Computed values

* Zr6Pb2O in P4/mnc, (100) surface: DFT-r2SCAN work function 3.4 eV